formula  symmetry  system  functional  remark  gap between the layers (at 7% shear strain) [Å]
hexagonal carbon  No. 194  graphite-like structure, under pure shear stress on (0001) along [1-100]  r2SCAN+rVV10  past the peak, where the crystal may have given way  3.349